Computed values

Formula, Space group, System, Theory, Remark, Result
clean monoclinic ZrO2(-111), -, "reaction GaMe3 → GaMe2* + Me* (dissociative adsorption), 1.33 nm² cell", rev-vdW-DF2//r2SCAN+rVV10, not checked against measurements, adsorption energy E_ads of the reactant (negative = exothermic) -1.23 eV; reaction energy relative to the separated reactants -0.87 eV
ordered Hf0.5Zr0.5O2, Pc, "complex of a carbon substitutional on oxygen and an yttrium substitutional on hafnium, an ordered alloy, in its lowest form at each charge", DD-r2SCAN, not checked against measurements, "relaxation volume for q = +1, EF at the VBM 11.0 Å3; relaxation volume in charge state +1 with the Fermi level at the conduction band minimum 13.2 Å3; gradient of formation energy against tensile biaxial strain, (001) plane, charge +1, p-type limit (EF at VBM) -260 meV/%; strain sensitivity of the charged-state formation energy at the VBM, q = +1, uniaxial tensile stress along [100], signed per unit tensile strain -22 meV/%"
w-AlN, -, "complex of a hafnium substitutional on aluminum and the nitrogen vacancy, charge 0, spin 1, about Cs symmetry, nucleus: Al with 4 N at 1.87 to 1.90 Å, 5.31 Å from the atom with the most spin, mean of 2 alike", r2SCAN on HSE06 geometries, -, quadrupole coupling constant CQ(²⁷Al) 1.88 MHz; integrated spin magnetization in the atom's Voronoi volume 0.009 electrons
the reactant complex of the gas-phase abstraction Cu(P(CH3)3)(acac) + H → Cu(P(CH2)(CH3)2)(acac) + H2, -, doublet; acac: acetylacetonate, ωB97M-V//ωB97X-D3(BJ), not checked against measurements, 298 K enthalpy referenced to the isolated reactants -96.4 kJ mol⁻¹
trigonal Ta2N, P-3m1, "free-standing (01-11) nanofilm (thickness 1.17 nm), 15 atomic layers, both faces Ta-terminated and cut 0.18 Å above the next N layer", r2SCAN, not checked against measurements, "excess energy with respect to bulk at 0 K 0.279 eV per atom; energy relative to bulk, normalised to the nominal surface area (T = 0 K) 1.95 J m-2"
product adduct of the vapor-phase abstraction step Al(CH3)2Cl + NH2 → Al(CH2)(CH3)Cl + NH3, -, doublet, ωB97M-V//ωB97X-D3(BJ), not checked against measurements, 298 K enthalpy referenced to the isolated reactants -143.1 kJ mol⁻¹
monoclinic HfO2, P2_1/c, "complex of an aluminum substitutional on hafnium and a tungsten substitutional on hafnium, charge 0, spin 1/2, about C1 symmetry, nucleus: W with 7 O at 1.93 to 2.20 Å, part of the defect and with the most spin", HSE06, "transition-metal guests' couplings missed their lab check; the orbital term is left out, and may be large; the isotropic part lacks core polarization; in a test radical the isotropic part was over 25% off the all-electron value", dipolar hyperfine constant T(¹⁸³W) (A∥ = A_iso + 2T) 36.8 MHz
wurtzite ZnO, P6_3mc, "tellurium substitutional on oxygen, net spin 0 μB at charge +4 and 1 μB at charge +3, in a metastable form at charge +3", HSE06, the same atoms are lower as another defect; a lower electronic state was found; one charge is never the lowest (negative U); an unsure charge correction; one vibration describes it poorly; such values missed their lab check, "Huang-Rhys parameter for charge state +4, from the relaxed geometry of charge state +3 46; effective harmonic phonon energy of the q = +4 potential energy curve in the +4/+3 configuration coordinate diagram 37 meV; Huang-Rhys parameter for charge state +3, from the relaxed geometry of charge state +4 45; effective harmonic phonon energy of the q = +3 potential energy curve in the +4/+3 configuration coordinate diagram 25 meV; FWHM at 0 K of the luminescence from electron capture by a centre of charge +4 0.34 eV"
an extra Cl atom in amorphous Ta50Si20N30, -, "in one cell, at the most stable site, with nearby atoms Ta 2.54, Ta 2.60, N 2.72, Ta 2.77, Ta 2.87, N 2.88, Ta 2.88, N 2.92 Å away", r2SCAN, "a most stable site has a host atom moved to another place, and a lower one may have been missed; a learned potential made the glass", Bader charge on Cl -0.76 e; estimated chlorine partial volume v_Cl 10.2 Å3; largest displacement of any host atom (here Si) 3.04 Å
amorphous SiO2 with 4.1 OH per nm², -, "etch step (*O)Si(OH)3 + H2O(g) + H2O(g) → *OH + H2O(g) + Si(OH)4(g) (H2O breaking the last Si-O back bond, with a second H2O as the proton's relay; once the site has reacted with 1 H2O), at a site where one Si atom starts bonded to O at 1.61, O at 1.62, O at 1.63, O at 1.64 Å, 1.45 nm² cell", HSE06-D3(BJ)//r2SCAN+rVV10, "not checked against measurements; one patch of a glass that a learned potential made; one site of one small amorphous model; the surface is metastable, as it has a lower form", "total co-adsorption energy of the two molecules in the initial state, negative for binding -1.31 eV; ΔEr from isolated reactants to desorbed products 0.84 eV; minimum ΔE_rxn over the sites sampled (separated reactants → separated products) 0.77 eV; reaction energy from the separated reactants to the adsorbed products, before desorption -0.88 eV; ΔE_des for both gaseous products 1.72 eV"
SiCl3 adsorbed on Si-terminated IrSi(011) (b < a < c) precovered with 10.2 P nm⁻², -, 1.57 nm² cell, rev-vdW-DF2, the surface itself rearranges; an adsorbed state may be short-lived, "shortest interfacial Si–P bond, adsorbate Si to surface P 2.27 Å; length of the longest Cl-Si bond within the adsorbed species 2.07 Å"
near-interfacial interstitial C in a stack of nitrided SiO2 on the polar faces of 4H-SiC, -, "0.6 Å into the amorphous SiO2 from interface 2, the C face, (000-1), of 4H-SiC against nitrided SiO2, bonded to 2 C at charge +2, bonded to 1 C + 3 Si at charge -2", r2SCAN, one site in one model; includes a wider rearrangement of the stack; its rebonding leaves an atom further out short of a bond; the defect moves or rebonds away from this site; not converged with the cell's size; the same calculation in HSE06 missed its lab check, E(+1/0) − EV in terms of the 4H-SiC valence band edge 0.99 eV
"hydroxylated α-Al2O3(0001), with 15.3 bridging OH per nm²", -, "band of the O-H stretch of OH bonded to two Al (one mode per cell) at the reacting site after the step O-SiMe3* + Al2Me6 → O-Al2Me5* + SiMe4 (earlier: SiMe3(NMe2) binds at O-H and loses NMe2 as HNMe2), 1.4 nm² cell", r2SCAN+rVV10, not checked against measurements; the product may have lower forms, surface-normal component of the infrared intensity per cell 5.9 km/mol
4H-SiC, P6_3mc, "gold substitutional on silicon, 4H polytype, charge 0, spin 3/2, on the hexagonal site of Si, about C3v symmetry, nucleus: C with 4 Si at 1.88 to 1.89 Å, 4.77 Å from the atom with the most spin, mean of 3 alike", r2SCAN on HSE06 geometries, -, integrated spin magnetization in the atom's Voronoi volume 0.035 electrons
cubic AlAs, -, "Si_i migration, path: the lowest for long-range travel, charge +2", r2SCAN, not checked against measurements, "migration barrier Em 1.26 eV; pressure derivative of the migration barrier, dE_m/dP 7.2 Å3; strain derivative of the migration barrier for biaxial strain in the (001) plane (tensile positive) -36 meV/%; lower limit over orientations of the slope of hopping barrier versus tensile strain, uniaxial loading along [110] -27 meV/%; largest (most positive) strain coefficient of the migration energy among orientations, under uniaxial tension along [110] -8 meV/%"
Hf–N bond-breaking reaction of HfF3-NH2 (a cluster representing an oxidized hafnium nitride surface) with F⁻ in water, -, "3 further explicit waters, etchant at 1 mol/L, a path on which the metal first binds the new group", LC-ωPBE-D3(BJ)/SMD//B3LYP-D4, "this method missed its lab check; the metal has fewer neighbors than in many solids, so may react far more easily than its film; the metal may hold too few waters; ωB97M-V's barriers on metals are below measured ones", "ΔG‡(25 °C, largest rise from reactants or any earlier minimum) 56.6 kJ mol⁻¹; log10 of the reaction rate per bond in 1/s from the Eyring equation at 25 °C with 1 M etchant 2.9"
"P42/nmc-phase HfO2 whose cation sites are 6.25% In and whose O sites are 1.56% vacant, the vacancies compensating the dopant", -, "clamped to the polar phase's (111) plane at -2% biaxial strain, in its own lowest orientation, one quasi-random Hf30In2O63 cell", HSE06 on r2SCAN+rVV10 geometries, "the same calculation in r2SCAN+rVV10 missed its lab check; the tetragonal cell is distorted, and is tetragonal only on average", ΔE vs. polar Pca21 film -8.0 meV per formula unit
"bare, unpassivated (001) surface of the C54 polymorph of TiSi2", -, "Si atom (in C3H9Si; bonded to 3 C, and to Si of the surface) of reacted SiMe3F (split into C3H9Si (on Si and Ti) and F (on Ti)), coverage 0.64 per nm²", RPBE ΔSCF on r2SCAN+rVV10 geometries, "not checked against measurements; the thin slab distorts; the surface is metastable, as it has a lower form; other products may be lower", "core-level Si 2p3/2 binding-energy shift (relative to Si bonded to F and 3 C in gaseous SiMe3F, after adding the adsorbate-free surface's work function) -3.24 eV"
amorphous Ga-Zn mixed oxide with a molar Ga-to-Zn ratio of 1:1, -, "Ga atom (bonded to 4 O; 3.04 Å from the defect) at interstitial H (charge -1; as a hydroxyl; nearest metals Ga at 2.3 Å, Zn at 2.4 Å, Zn at 2.6 Å, Zn at 2.7 Å and Zn at 2.9 Å)", LAK on r2SCAN geometries, such values missed their lab check; a learned potential made the glass; metals trap two of the electrons, ⁷¹Ga quadrupole coupling C_Q (eQV_zz/h) 19.9 MHz
amorphous Ga-Zn mixed oxide with a molar Ga-to-Zn ratio of 1:2, -, "O atom (neighbours Ga at 1.81 Å (which has 3 O), Ga at 1.85 Å (4 O), Zn at 1.92 Å (3 O); 2.54 Å from the defect) at an O vacancy (charge 0; the missing O was bonded to 3 Ga and 1 Zn; nearest metals Ga at 1.6 Å, Ga at 1.7 Å, Ga at 2.1 Å, Zn at 2.4 Å and Ga at 3.1 Å)", HSE06 ΔSCF on r2SCAN geometries, not checked against measurements; a learned potential made the glass, XPS chemical shift ΔEb of the O 1s level relative to its mean in the defect-free film 0.94 eV
"amorphous multicomponent oxide with In, Ga and Zn cations in a mole ratio of 2:1:2", -, "O atom (bonded to 1 In, 1 Ga and 2 Zn; 2.74 Å from the defect) at an O vacancy (charge 0; the missing O was bonded to 2 In, 1 Ga and 1 Zn; nearest metals Zn at 1.5 Å, Ga at 1.6 Å, In at 2.7 Å, In at 2.7 Å and Zn at 3.2 Å)", r2SCAN, not checked against measurements; a learned potential made the glass; with the core hole its sign may differ, "initial-state oxygen 1s core-electron binding energy minus its mean value in the film without defects -0.11 eV; O 1s binding energy shift in the initial-state approximation, relative to the same atom without the defect -0.18 eV"
Ga2O3 in the amorphous state, -, "O atom (of a hydroxyl; neighbours Ga at 1.88 Å (which has 4 O), Ga at 1.94 Å (5 O); H at 0.976 Å; 0.98 Å from the defect) at interstitial H (charge +1; as a hydroxyl; nearest metals Ga at 2.5 Å, Ga at 2.5 Å, Ga at 2.8 Å, Ga at 2.9 Å and Ga at 3.2 Å)", LAK with a full core hole on r2SCAN geometries, such values missed their lab check; a learned potential made the glass; includes a lasting rearrangement of the glass, shift in the O K-edge absorption threshold with respect to the same atom without the defect 1.23 eV; O K-edge absorption centroid shift relative to the same atom without the defect 0.88 eV
Sb at the Mo(110)/β-Si3N4(0001) coincidence interface, -, "one solute atom per 1.05 nm², matched at 15:2 surface cells, rotated by 19.5°, Si3N4 strained by 3.6% and 1.5%", RPBE, "the same calculation in r2SCAN missed its lab check; an idealized interface, with no sites tried inside the Si3N4; the fracture surfaces are metastable", "change in ideal work of separation per segregant atom, Rice-Wang thermodynamic model, segregant on the Mo fracture surface (negative if embrittling) -1.28 eV"
V2AlC, P63/mmc, "Na migration by the vacancy mechanism, on Al's site, paired with a vacancy of Al", PBEsol on r2SCAN geometries, the same calculation in r2SCAN missed its lab check, Q at fixed vacancy concentration 0.86 eV